{"formula": "an isolated pair of neutral Cs and Hf atoms", "case": "lowest electronic state found, classical scattering by the repulsive part of the potential, Hf striking Cs at rest, by laboratory energy", "xc": "scalar-relativistic r²SCAN", "remark": "not checked against measurements", "stopping cross section due to elastic nuclear collisions at 234 eV [eV Å²]": 685, "stopping cross section due to elastic nuclear collisions at 703 eV [eV Å²]": 1300, "stopping cross section due to elastic nuclear collisions at 2343 eV [eV Å²]": 2430, "stopping cross section due to elastic nuclear collisions at 7029 eV [eV Å²]": 4090}
{"formula": "isolated neutral Ga–Ru diatomic system", "case": "Ru → Ga (at rest), vs. E_lab, classical scattering on the repulsive part of V(r), lowest state found", "xc": "scalar-relativistic r²SCAN", "remark": "not checked against measurements", "stopping cross section due to elastic nuclear collisions at 245 eV [eV Å²]": 499, "stopping cross section due to elastic nuclear collisions at 735 eV [eV Å²]": 943, "stopping cross section due to elastic nuclear collisions at 2450 eV [eV Å²]": 1720, "stopping cross section due to elastic nuclear collisions at 7349 eV [eV Å²]": 2810}
{"formula": "an isolated pair of neutral Ru and Sn atoms", "case": "lowest electronic state found, classical scattering by the repulsive part of the potential, Ru striking Sn at rest, by laboratory energy", "xc": "scalar-relativistic r²SCAN", "remark": "not checked against measurements", "stopping cross section due to elastic nuclear collisions at 185 eV [eV Å²]": 485, "stopping cross section due to elastic nuclear collisions at 555 eV [eV Å²]": 935, "stopping cross section due to elastic nuclear collisions at 1851 eV [eV Å²]": 1740, "stopping cross section due to elastic nuclear collisions at 5554 eV [eV Å²]": 2870}
{"formula": "isolated neutral Ti–Kr diatomic system", "case": "Kr → Ti (at rest), vs. E_lab, classical scattering on the repulsive part of V(r), lowest state found", "xc": "scalar-relativistic r²SCAN", "remark": "not checked against measurements", "stopping cross section due to elastic nuclear collisions at 275 eV [eV Å²]": 537, "stopping cross section due to elastic nuclear collisions at 825 eV [eV Å²]": 952, "stopping cross section due to elastic nuclear collisions at 2751 eV [eV Å²]": 1580, "stopping cross section due to elastic nuclear collisions at 8252 eV [eV Å²]": 2310}
{"formula": "an isolated pair of neutral S and Sc atoms", "case": "lowest electronic state found, classical scattering by the repulsive part of the potential, S striking Sc at rest, by laboratory energy", "xc": "scalar-relativistic r²SCAN", "remark": "not checked against measurements", "stopping cross section due to elastic nuclear collisions at 171 eV [eV Å²]": 273, "stopping cross section due to elastic nuclear collisions at 514 eV [eV Å²]": 484, "stopping cross section due to elastic nuclear collisions at 1713 eV [eV Å²]": 730, "stopping cross section due to elastic nuclear collisions at 5139 eV [eV Å²]": 959}
{"formula": "an isolated pair of neutral Cr and Te atoms", "case": "lowest electronic state found, classical scattering by the repulsive part of the potential, Te striking Cr at rest, by laboratory energy", "xc": "scalar-relativistic r²SCAN", "remark": "not checked against measurements", "stopping cross section due to elastic nuclear collisions at 345 eV [eV Å²]": 659, "stopping cross section due to elastic nuclear collisions at 1036 eV [eV Å²]": 1220, "stopping cross section due to elastic nuclear collisions at 3454 eV [eV Å²]": 2100, "stopping cross section due to elastic nuclear collisions at 10362 eV [eV Å²]": 3290}
{"formula": "an isolated pair of neutral S and Mn atoms", "case": "lowest electronic state found, classical scattering by the repulsive part of the potential, S striking Mn at rest, by laboratory energy", "xc": "scalar-relativistic r²SCAN", "remark": "not checked against measurements", "stopping cross section due to elastic nuclear collisions at 158 eV [eV Å²]": 221, "stopping cross section due to elastic nuclear collisions at 475 eV [eV Å²]": 400, "stopping cross section due to elastic nuclear collisions at 1584 eV [eV Å²]": 662, "stopping cross section due to elastic nuclear collisions at 4751 eV [eV Å²]": 912}
{"formula": "isolated neutral Mo–Sb diatomic system", "case": "Sb → Mo (at rest), vs. E_lab, classical scattering on the repulsive part of V(r), lowest state found", "xc": "scalar-relativistic r²SCAN", "remark": "not checked against measurements", "stopping cross section due to elastic nuclear collisions at 227 eV [eV Å²]": 614, "stopping cross section due to elastic nuclear collisions at 681 eV [eV Å²]": 1150, "stopping cross section due to elastic nuclear collisions at 2269 eV [eV Å²]": 2110, "stopping cross section due to elastic nuclear collisions at 6807 eV [eV Å²]": 3450}
{"formula": "isolated neutral O–Cu diatomic system", "case": "Cu → O (at rest), vs. E_lab, classical scattering on the repulsive part of V(r), lowest state found", "xc": "scalar-relativistic r²SCAN", "remark": "not checked against measurements", "stopping cross section due to elastic nuclear collisions at 497 eV [eV Å²]": 340, "stopping cross section due to elastic nuclear collisions at 1492 eV [eV Å²]": 586, "stopping cross section due to elastic nuclear collisions at 4972 eV [eV Å²]": 966, "stopping cross section due to elastic nuclear collisions at 14916 eV [eV Å²]": 1300}
{"formula": "isolated neutral S–Te diatomic system", "case": "Te → S (at rest), vs. E_lab, classical scattering on the repulsive part of V(r), lowest state found", "xc": "scalar-relativistic r²SCAN", "remark": "not checked against measurements; the basis may hold a barely bound electron too tightly", "stopping cross section due to elastic nuclear collisions at 14940 eV [eV Å²]": 3090}
{"formula": "an isolated pair of neutral K and Br atoms", "case": "lowest electronic state found, classical scattering by the repulsive part of the potential, K striking Br at rest, by laboratory energy", "xc": "scalar-relativistic r²SCAN", "remark": "not checked against measurements", "stopping cross section due to elastic nuclear collisions at 149 eV [eV Å²]": 278, "stopping cross section due to elastic nuclear collisions at 447 eV [eV Å²]": 481, "stopping cross section due to elastic nuclear collisions at 1489 eV [eV Å²]": 766, "stopping cross section due to elastic nuclear collisions at 4468 eV [eV Å²]": 1120}
{"formula": "isolated neutral Sr–Ta diatomic system", "case": "Ta → Sr (at rest), vs. E_lab, classical scattering on the repulsive part of V(r), lowest state found", "xc": "scalar-relativistic r²SCAN", "remark": "not checked against measurements", "stopping cross section due to elastic nuclear collisions at 307 eV [eV Å²]": 682, "stopping cross section due to elastic nuclear collisions at 920 eV [eV Å²]": 1310, "stopping cross section due to elastic nuclear collisions at 3065 eV [eV Å²]": 2470, "stopping cross section due to elastic nuclear collisions at 9195 eV [eV Å²]": 4100}
{"formula": "an isolated pair of neutral Br and Au atoms", "case": "lowest electronic state found, classical scattering by the repulsive part of the potential, Au striking Br at rest, by laboratory energy", "xc": "scalar-relativistic r²SCAN", "remark": "not checked against measurements", "stopping cross section due to elastic nuclear collisions at 347 eV [eV Å²]": 699, "stopping cross section due to elastic nuclear collisions at 1040 eV [eV Å²]": 1390, "stopping cross section due to elastic nuclear collisions at 3465 eV [eV Å²]": 2660, "stopping cross section due to elastic nuclear collisions at 10395 eV [eV Å²]": 4390}
{"formula": "isolated neutral F–Ir diatomic system", "case": "Ir → F (at rest), vs. E_lab, classical scattering on the repulsive part of V(r), lowest state found", "xc": "scalar-relativistic r²SCAN", "remark": "not checked against measurements", "stopping cross section due to elastic nuclear collisions at 1112 eV [eV Å²]": 548, "stopping cross section due to elastic nuclear collisions at 3335 eV [eV Å²]": 1020, "stopping cross section due to elastic nuclear collisions at 11118 eV [eV Å²]": 1820, "stopping cross section due to elastic nuclear collisions at 33353 eV [eV Å²]": 2710}
{"formula": "isolated neutral Cd–Pt diatomic system", "case": "Pt → Cd (at rest), vs. E_lab, classical scattering on the repulsive part of V(r), lowest state found", "xc": "scalar-relativistic r²SCAN", "remark": "not checked against measurements", "stopping cross section due to elastic nuclear collisions at 274 eV [eV Å²]": 704, "stopping cross section due to elastic nuclear collisions at 821 eV [eV Å²]": 1390, "stopping cross section due to elastic nuclear collisions at 2735 eV [eV Å²]": 2670, "stopping cross section due to elastic nuclear collisions at 8206 eV [eV Å²]": 4540}
{"formula": "an isolated pair of neutral Cu and Br atoms", "case": "lowest electronic state found, classical scattering by the repulsive part of the potential, Cu striking Br at rest, by laboratory energy", "xc": "scalar-relativistic r²SCAN", "remark": "not checked against measurements", "stopping cross section due to elastic nuclear collisions at 180 eV [eV Å²]": 321, "stopping cross section due to elastic nuclear collisions at 539 eV [eV Å²]": 620, "stopping cross section due to elastic nuclear collisions at 1795 eV [eV Å²]": 1170, "stopping cross section due to elastic nuclear collisions at 5386 eV [eV Å²]": 1800}